Simulation summary

Li2HgSnS2Te2 (Fmm2)
functional: DFT-r2SCAN
a: 8.377 Å
cell length b: 8.821 Å
c-axis length: 11.93 Å
density: 4.918 g/cm³
⟨d_NN⟩: 2.544 Å

Ag1 F1 O1 (C2/m)
functional: DFT-r2SCAN
a: 4.808 Å
cell length b: 4.802 Å
c-axis length: 7.602 Å
density: 5.514 g/cm³
⟨d_NN⟩: 1.893 Å
conventional-cell β: 101.3 degrees